First-principles data

compound, symmetry, functional, remark, result
Ta₂Se₃, "P2₁/m, No. 11", DFT-r2SCAN, -, lowest optical phonon frequency at Γ (imaginary shown as negative) 70.01 cm^-1
Ba₂Al₂O₅, "C2/m, No. 12", r2SCAN+D3(BJ)-ATM, doubtful, hole effective mass (harmonic mean over directions) 2.871 m_e
Hf₂AlB₆, "P6/mmm, No. 191", DFT-PBEsol, -, mean atomic volume 9 Å3/atom
ZnAlSbS, R3m, PET-OMat-S (machine-learned potential), -, isotropic shear modulus μ (Hill approximation) 26.78 GPa; Young's modulus (Voigt–Reuss–Hill average) 68.12 GPa; C11 84.44 GPa; C12 31.50 GPa; C13 26.51 GPa; C33 112.2 GPa